| formula | space group | method | result |
|---|---|---|---|
| SbOF$_{3}$ | P2$_{1}$2$_{1}$2$_{1}$ | r²SCAN | linear pressure coefficient of E$_{g}$ 46.6 meV/GPa; calculated band gap volume deformation potential -2.14 eV; calculated direct band gap deformation potential ∂E$_{g}$,dir/∂ln V -2.30 eV; bulk modulus under hydrostatic loading 45.9 GPa |
| CaCrP$_{4}$O$_{12}$ | C2/c | r2SCAN+U | stiffness matrix element C$_{44}$ 56.1 GPa; stiffness matrix element C$_{55}$ 20.9 GPa; stiffness matrix element C$_{66}$ 22.0 GPa; stiffness matrix element C$_{15}$ -6.8 GPa; stiffness matrix element C$_{25}$ -1.8 GPa; stiffness matrix element C$_{35}$ -2.4 GPa |
| LiNiIrF$_{6}$ | P4$_{2}$nm | r2SCAN+U | in-plane electron effective mass m*$_{ab}$ 15 m0; electron effective mass along the c axis 11 m0 |
| SrFe(PO$_{4}$)F$_{2}$ | P2$_{1}$/c | HSE | max. abs. magnetic moment per Fe atom (within atomic spheres) 4.09 μB |
| Ag2AuZn5 | I4/mmm | r²SCAN | shear modulus G 26.9 GPa; tensile modulus 74.6 GPa; Poisson coefficient 0.39; density ρ 10.1 g/cm³; bulk modulus under hydrostatic loading 112 GPa; universal anisotropy index A^U 7.8 |
| ordered Ba$_{0.5}$Sr$_{0.5}$Mg$_{5}$ | Pmmm | r²SCAN | CIELAB lightness L* 89; a* 1; color parameter b* 1; CIELAB chroma C* 1 |
| Ca6Rh2N | P21/c | r²SCAN | enthalpy of formation -0.49 eV per atom |
| Ca$_{2}$Ni$_{3}$ZnAs$_{4}$ | P$\bar{4}$m2 | r²SCAN | CIELAB lightness L* 63; a* 5; color parameter b* -7; CIELAB chroma C* 9 |